First-principles data

We ran PBEsol on HSE06 geometries on Sb on C's site in C in Fd-3m (charge 0, spin 1/2, about C3v symmetry, nucleus: C with 4 C at 1.54 to 1.55 Å, 6.13 Å from the atom with the most spin) (remark: the cell is far too small for this state) and found that its carbon-13 contact hyperfine coupling is 37.1 MHz, its ¹³C anisotropic hyperfine parameter b (A∥ = a + 2b) is 0.04 MHz and its site spin magnetisation (Voronoi-cell integration) is 0.007 electrons.

When Al on Si's site next to Cl on C's site in 4H-SiC in P63mc (4H polytype, charge -1, spin 1/2, on the hexagonal site of C and the quasi-cubic site of Si, about C1 symmetry, nucleus: C with 4 Si at 1.84 to 1.90 Å, 1.84 Å from the atom with the most spin) is calculated with HSE, the carbon-13 contact hyperfine coupling is 33.5 MHz, the ¹³C anisotropic hyperfine parameter b (A∥ = a + 2b) is 1.87 MHz, the site spin magnetisation (Voronoi-cell integration) is 0.031 electrons, the l = 0 projected spin population in the atom's PAW sphere is 0.004 electrons and the p-projected spin magnetization within the atom's PAW sphere is 0.005 electrons.